loss of one H atom from adsorbed CCHO to the Ru(10-11) surface, leaving CCO* and H* by RPBE//rev-vdW-DF2 → activation barrier from the adsorbed reactant 0.32 eV